r²SCAN+rVV10 run on monoclinic Hf₂Bi (space group No. 12) finished: E_f = -0.17 eV per atom